crystal  space group  functional  result
tetragonal Nb₂Mo  No. 123  BEEF-vdW  volume 17.3 Å³ per atom
HfV2C2N  P3m1  DFT-PBEsol  computed band gap 0.00 eV